Computed values

Crystal, Symmetry, System, Functional, Remark, Surface energy per unit area [J/m²], measured
As1 Ga1 In3 Sb3, "R3m, #160", "(11-20) surface, d_slab = 6.7 Å", HSE06, doubtful: it includes the strain energy of another functional's geometry, 0.47, -
PtPd2Au, C2/m, "(11-20) surface, 5.6 Å film", PET-OMat-S (machine-learned potential), -, 1.50, -
C1 K1 N1 Se1, "Pbcm, #57", "(010) surface, d_slab = 16.7 Å", PET-OMAD-S (machine-learned potential), -, 0.17, -
intermetallic HfPdCu, "I4mm, #107", "(100) surface, d_slab = 8.4 Å", PET-OMat-S (machine-learned potential), -, 2.11, -
Zr2Sb (zirconium antimonide), "I4/mmm, #139", "(100) surface, d_slab = 4.1 Å", PBEsol, -, 1.66, -
Y2Al3Si2, C2/m, "(100) surface, 19.8 Å film", r2SCAN, -, 1.31, -
Mg2Rh2Si (magnesium rhodium silicide), "P4/mbm, #127", "(100) surface, d_slab = 12.1 Å", PET-OMat-S (machine-learned potential), -, 1.74, -
Cd1 Cu2 Ge1 S1 Se3, "Cm, #8", "(010) surface, d_slab = 4.0 Å", BEEF-vdW, doubtful: it includes the strain energy of another functional's geometry, 0.38, -
intermetallic CoNiCuAl3, "P4mm, #99", "(110) surface, d_slab = 6.1 Å", PBEsol, -, 1.82, -
CaBiO2Cl, P21/m, "(110) surface, 10.2 Å film", MACE-MPA-0 (machine-learned potential), -, 0.42, -
Zr2Ni4InGa, P-3m1, "(10-10) surface, 7.2 Å film", vdW-DF2, doubtful: it includes the strain energy of another functional's geometry, 1.57, -
TiW3, R-3m, "(0001) surface, 3.7 Å film", PET-MAD-S 1.6 (machine-learned potential), -, 3.40, -
Mg8Ag2In, Imm2, "(010) surface, 14.2 Å film", HSE06, doubtful: it includes the strain energy of another functional's geometry, 0.75, -
intermetallic ScMnPt2, "I4/mmm, #139", "(100) surface, d_slab = 8.2 Å", r2SCAN, -, 1.66, -
Hf5TiN5 (hafnium titanium nitride), "C2/m, #12", "(100) surface, d_slab = 14.1 Å", SCAN+rVV10, doubtful: it includes the strain energy of another functional's geometry, 3.28, -
Pt8Ni, I4/mmm, "(001) surface, 7.7 Å film", r2SCAN+rVV10, -, 2.48, -
intermetallic Zr3CoBi, "P21/m, #11", "(010) surface, d_slab = 7.9 Å", HSEsol, doubtful: it includes the strain energy of another functional's geometry, 1.75, -
intermetallic NbSn, "Cmcm, #63", "(001) surface, d_slab = 11.1 Å", PET-OMat-S (machine-learned potential), -, 1.72, -
La4 N2 O3, "C2/m, #12", "(010) surface, d_slab = 5.5 Å", PBEsol, -, 1.20, -
Fe2Co5Si (iron cobalt silicide), "Pbam, #55", "(100) surface, d_slab = 12.0 Å", PET-OMat-S (machine-learned potential), -, 2.53, -
ordered PbS0.25Te0.75, "C2/m, #12", "(100) surface, d_slab = 21.8 Å", PBEsol, -, 0.48, -
alpha-cristobalite SiO2, "P41212, #92", "(001) surface, d_slab = 7.0 Å", HSE06, -, 2.13, SiO2 (amorphous): mean surface energy 0.26 J/m² (siloxane (Si-O-Si) surface)
intermetallic VRh8, "I4/mmm, #139", "(100) surface, d_slab = 8.0 Å", HSE06, doubtful: it includes the strain energy of another functional's geometry, 2.60, -
intermetallic BaPt2Zn2, "I4/mmm, #139", "(100) surface, d_slab = 4.3 Å", r2SCAN, -, 0.95, -
C1 Sc1 Te1 Y1, "P63mc, #186", "(11-20) surface, d_slab = 3.7 Å", PBEsol, -, 0.80, -
V3Cu, Cmmm, "(010) surface, 5.8 Å film", r2SCAN, -, 2.50, -
intermetallic Mn2Fe, "C2/m, #12", "(100) surface, d_slab = 17.3 Å", r2SCAN, doubtful: it includes the strain energy of another functional's geometry, 3.56, -
LiZrPtGa, F-43m, "(110) surface, 4.4 Å film", r2SCAN+rVV10, -, 1.82, -
intermetallic LaY2In6, "P6/mmm, #191", "(10-10) surface, d_slab = 7.4 Å", LDA, doubtful: it includes the strain energy of another functional's geometry, 0.97, -
PdRhSe3 (palladium rhodium selenide), "R-3, #148", "(10-10) surface, d_slab = 5.5 Å", HSE06, doubtful: it includes the strain energy of another functional's geometry, 0.71, -
intermetallic TiNb2Mo3, "Cmm2, #35", "(010) surface, d_slab = 9.0 Å", LDA, doubtful: it includes the strain energy of another functional's geometry, 2.87, -
intermetallic ZrTiCoPd, "P4mm, #99", "(110) surface, d_slab = 8.3 Å", HSE06, doubtful: it includes the strain energy of another functional's geometry, 1.67, -